{"compound": "K2ReCl2F4", "space_group": "I4/mmm", "method": "DFT-r2SCAN", "remark": "the magnetic order is undecided", "highest magnetic moment on any atom [μB]": 1.43, "magnetisation μ0M [T]": 0.00, "ferromagnetic stabilization energy relative to the lowest competing magnetic order [meV per magnetic atom]": 0.0}